r2SCAN run on NH₄LiSO₄ (No. 33) finished: a-axis hole effective mass = 6.7 m₀, m*_h,b = 25 m₀, hole mass parallel to the c-axis = 28 m₀
r2SCAN run on Pa₂AlMnO₈ (No. 12) finished: 3d-projected electron count per Mn site in the occupied bands = 4.9, mean energy of the filled manganese 3d states measured from the valence band edge = -2.50 eV, 3p-projected electron count per Al site in the occupied bands = 0.6, mean energy of the filled aluminum 3p states measured from the valence band edge = -3.81 eV, 6d-projected electron count per Pa site in the occupied bands = 1.5, mean energy of the filled protactinium 6d states measured from the valence band edge = -3.57 eV